Computed values

bare wurtzite ZnO(10-10), ordered monolayer of the amine C18H39N (R-NH2 → RNH2*, R = octadecyl), 4.47 molecules per nm², 3 per cell by rev-vdW-DF2 (remark: this kind of calculation missed its lab check) -> coating thickness t (highest atom of the surface before coating to highest atom of the monolayer, H ignored) 19.1 Å
unmodified niobium (110), ordered monolayer of the thiol C18H38S (R-SH → RS* + ½ H2, R = octadecyl), 4.34 molecules/nm², 1 per cell by rev-vdW-DF2 (remark: this kind of calculation missed its lab check) -> coating thickness t (highest atom of the surface before coating to highest atom of the monolayer, H ignored) 20.5 Å